Computed values

r²SCAN run on downeyite (SeO2), window: 120 400 finished: frequency of the most intense Raman mode in the 120–400 cm⁻¹ range = 246 cm⁻¹, scattering efficiency S of the strongest band at Raman shifts from 120 to 400 cm⁻¹ = 456.1 10⁻⁹ per cm and steradian, total Raman efficiency S_tot in the 120–400 cm⁻¹ window without LO lines = 1164.9 10⁻⁹ per cm and steradian, Raman area ratio A_peak/A_total (strongest peak within 120–400 cm⁻¹ over full spectrum) = 16 %, highest Γ-point phonon frequency without LO–TO splitting = 944 cm⁻¹
r²SCAN run on Au1 Cl6 Cs1 Ge2 (Pa-3, no. 205), window: 120 400 (remark: with a line 69% as strong at 383 cm⁻¹) finished: frequency of the most intense Raman mode in the 120–400 cm⁻¹ range = 218 cm⁻¹
r²SCAN run on La1 O8 Sm1 Ta2 (P2, no. 3) (remark: with a line 92% as strong at 225 cm⁻¹) finished: frequency of the most intense Raman mode in the 120–400 cm⁻¹ range = 264 cm⁻¹
r²SCAN run on Ca1 O6 V2 (P-3, no. 147), window: 120 400 (remark: with a line 98% as strong at 154 cm⁻¹) finished: frequency of the most intense Raman mode in the 120–400 cm⁻¹ range = 305 cm⁻¹
r2SCAN+rVV10 run on HfOS (P213) (remark: with a line 68% as strong at 255 cm⁻¹) finished: frequency of the most intense Raman mode in the 120–400 cm⁻¹ range = 319 cm⁻¹
r²SCAN run on Li1 Nb1 O3 (Pna2_1, no. 33) (remark: with a line 71% as strong at 160 cm⁻¹) finished: frequency of the most intense Raman mode in the 120–400 cm⁻¹ range = 178 cm⁻¹